DFT results

gas-phase ion-pair formation e⁻ + MoO2Cl2(py) → MoOCl2(py)⁺ + O⁻ + e⁻, py: pyridine; ωB97M-V//ωB97X-D3(BJ) (remark: not checked against measurements); 0 K thermochemical limit for the reaction: 10.88 eV
gas-phase negative ion formation via e⁻ + HfF2Cl2 → HfF2Cl⁻ + Cl; r²SCAN-D4//ωB97X-D3(BJ) (remark: not checked against measurements); 0 K thermochemical limit for the reaction: 4.22 eV
gas-phase dissociative electron attachment e⁻ + PPhCl2 → PPhCl⁻ + Cl; PBE0-D3(BJ)//ωB97X-D3(BJ) (remark: not checked against measurements); 0 K thermochemical limit for the reaction: 1.65 eV
gas-phase ion-pair formation e⁻ + TeCl(NHMe) → Te(NHMe)⁺ + Cl⁻ + e⁻; ωB97M-V//ωB97X-D3(BJ) (remark: not checked against measurements; a ground state's spin is unsure; spin-contaminated); 0 K thermochemical limit for the reaction: 6.95 eV
the gas-phase dissociative electron attachment e⁻ + SiHBr2 → SiHBr⁻ + Br; PBE0-D3(BJ)//ωB97X-D3(BJ) (remark: not checked against measurements); 0 K thermochemical limit for the reaction: 1.43 eV
the gas-phase dissociative electron attachment e⁻ + RhCl(PF3)2 → Rh(PF3)2 + Cl⁻; r²SCAN-D4//ωB97X-D3(BJ) (remark: not checked against measurements); 0 K thermochemical limit for the reaction: 0.26 eV
gas-phase DI process e⁻ + Sn(SiH3)4 → 2e⁻ + Sn(SiH3)3⁺ + SiH3; ωB97M-V//ωB97X-D3(BJ) (remark: not checked against measurements); 0 K thermochemical limit for the reaction: 9.52 eV
gas-phase dissociative ionization e⁻ + Mg(OH)(OEt) → Mg(OEt) + OH⁺ + 2 e⁻; r²SCAN-D4//ωB97X-D3(BJ) (remark: not checked against measurements); 0 K thermochemical limit for the reaction: 17.42 eV
gas-phase ion-pair formation e⁻ + BCl(OMe) → BCl⁻ + OCH3⁺ (rearranged) + e⁻; CCSD(T)//ωB97X-D3(BJ) (remark: not checked against measurements); 0 K thermochemical limit for the reaction: 11.29 eV
gas-phase ion-pair formation e⁻ + ZnCl(OEt) → ZnCl⁻ + OEt⁺ (rearranged) + e⁻; r²SCAN-D4//ωB97X-D3(BJ) (remark: not checked against measurements); 0 K thermochemical limit for the reaction: 7.71 eV
gas-phase dissociative electron attachment e⁻ + SiF2(OMe) → SiF2⁻ + OCH3; PBE0-D3(BJ)//ωB97X-D3(BJ) (remark: not checked against measurements); 0 K thermochemical limit for the reaction: 2.38 eV
the gas-phase dissociative ionization e⁻ + SiF3(SH) → SiF3⁺ + SH + 2 e⁻; r²SCAN-D4//ωB97X-D3(BJ) (remark: not checked against measurements); 0 K thermochemical limit for the reaction: 13.22 eV
gas-phase dissociative electron attachment e⁻ + GeMe2I2 → GeMeI2 + CH3⁻; PBE0-D3(BJ)//ωB97X-D3(BJ) (remark: not checked against measurements); 0 K thermochemical limit for the reaction: 3.16 eV
dissociative electron capture by gaseous NCl2Br to give NClBr + Cl⁻; ωB97M-V//ωB97X-D3(BJ) (remark: not checked against measurements); 0 K thermochemical limit for the reaction: -2.03 eV
gas-phase reaction e + WCl5(C2H4) → WCl4(C2H4) + Cl⁺ + 2e; ωB97M-V//ωB97X-D3(BJ) (remark: not checked against measurements; a ground state's spin is unsure); 0 K thermochemical limit for the reaction: 15.56 eV
gas-phase ion-pair formation e⁻ + AlMe2(NHtBu) → AlMe2⁻ + NHtBu⁺ (rearranged) + e⁻; PBE0-D3(BJ)//ωB97X-D3(BJ) (remark: not checked against measurements); 0 K thermochemical limit for the reaction: 8.32 eV